Simulation summary

Compound  Symmetry  Functional  Volume [Å³/atom]
Si2Ta3Zr  No. 42  PBEsol  16.5